Simulation summary

With r2SCAN, we obtain for dissolved Sc in MoP (space group P-6m2) (rich limits set by the pure elements or spontaneous vacancies, ignoring other compounds) (remark: this method missed its lab check; this route is in doubt) an equilibrium Ea for Mo-vacancy-assisted diffusion from the ground-state site, Mo-rich of 6.18 eV and an equilibrium Ea for Mo-vacancy-assisted diffusion from the ground-state site, P-rich of 4.77 eV.
With r2SCAN, we obtain for dissolved Ag in Mo3Al (space group Pm-3n) (rich limits set by the pure elements or spontaneous vacancies, ignoring other compounds) (remark: this method missed its lab check; this route is in doubt) an equilibrium Ea for Mo-vacancy-assisted diffusion from the ground-state site, Mo-rich of 6.66 eV and an equilibrium Ea for Mo-vacancy-assisted diffusion from the ground-state site, Al-rich of 5.38 eV.
With RPBE on r2SCAN geometries, we obtain for V solute in Mo2C (dimolybdenum carbide) (space group Pbcn, orthorhombic) (chemical potentials bounded by the elemental phases or spontaneous vacancy formation, competing compounds not considered) (remark: the same calculation in r2SCAN missed its lab check; this route is in doubt) an equilibrium Ea for Mo-vacancy-assisted diffusion from the ground-state site, Mo-rich of 4.99 eV and an equilibrium Ea for Mo-vacancy-assisted diffusion from the ground-state site, C-rich of 4.72 eV.
With r2SCAN, we obtain for Sc solute in MoSi2 (molybdenum disilicide) (space group I4/mmm, tetragonal) (chemical potentials bounded by the elemental phases or spontaneous vacancy formation, competing compounds not considered) (remark: this method missed its lab check; may not be converged with the cell's size; this route is in doubt) an equilibrium Ea for Mo-vacancy-assisted diffusion from the ground-state site, Mo-rich of 11.63 eV and an equilibrium Ea for Mo-vacancy-assisted diffusion from the ground-state site, Si-rich of 8.68 eV.